formula  symmetry  theory  result
C6H8O4Zn  P-1, triclinic  r²SCAN+rVV10 shifted to the HSE06 gap  refractive index at 589 nm for light polarized at 27° to b 1.56; refractive index at 589 nm at 23° to the c axis 1.61; principal refractive index at 589 nm (38° from a) 1.69
CaZn2Cl6  C2/m, monoclinic  r²SCAN+rVV10 shifted to the HSE06 gap  real part of the refractive index for E ∥ c at 589 nm 1.72; n_b(589 nm) 1.73; refractive index at 589 nm normal to the bc plane 1.74
FeTiSbO6  P42nm  r²SCAN+U shifted to the HSE06 gap  n(E ⊥ c) at 589 nm 2.24; real part of the refractive index for E ∥ c at 589 nm 2.37
Rb2PbP4O12  I-4, tetragonal  r²SCAN shifted to the HSE06 gap + SOC  n(E ⊥ c) at 589 nm 1.64; real part of the refractive index for E ∥ c at 589 nm 1.67
RbCaSbCl6  P312, trigonal  r²SCAN shifted to the HSE06 gap + SOC  n(E ⊥ c) at 589 nm 1.88; real part of the refractive index for E ∥ c at 589 nm 1.85
Ca2CeWO6  R-3, rhombohedral  r²SCAN+U shifted to the HSE06 gap  n(E ⊥ c) at 589 nm 2.09; real part of the refractive index for E ∥ c at 589 nm 2.20
Gd2Si2O7  P41212, tetragonal  r²SCAN shifted to the HSE06 gap  n(E ⊥ c) at 589 nm 1.79; real part of the refractive index for E ∥ c at 589 nm 1.77
BaMgHgF6  Imma, orthorhombic  r²SCAN shifted to the HSE06 gap  refractive index along the a axis at 589 nm 1.59; n_b(589 nm) 1.60; real part of the refractive index for E ∥ c at 589 nm 1.58
C6H3Ag2ClO4S  P21/c, monoclinic  r²SCAN+rVV10 shifted to the HSE06 gap  refractive index at 589 nm at 44° to the c axis 1.76; n_b(589 nm) 2.02; principal refractive index at 589 nm (42° from a) 2.09
Na3MnBr6  C2/c, monoclinic  r²SCAN+U+rVV10 shifted to the HSE06 gap  refractive index at 589 nm at 45° to the c axis 1.29; n_b(589 nm) 1.62; principal refractive index at 589 nm (43° from a) 1.56
Tl2USe2S2  Immm  r²SCAN shifted to the HSE06 gap + SOC  refractive index along the a axis at 589 nm 3.09; n_b(589 nm) 2.70; real part of the refractive index for E ∥ c at 589 nm 3.29
KAcHfO4  I4mm, tetragonal  r²SCAN shifted to the HSE06 gap  n(E ⊥ c) at 589 nm 1.96; real part of the refractive index for E ∥ c at 589 nm 1.97